Computed values

Crystal, Case, Method, Remark, "Formation enthalpy change of the defect in charge state +1 with -2% equibiaxial strain in the (001) plane, Fermi energy at the valence-band edge [meV]"
wurtzite ZnO, "selenium-on-oxygen substitution (Se_O), global-minimum configuration found for each charge state", HSE06, not checked against measurements, 293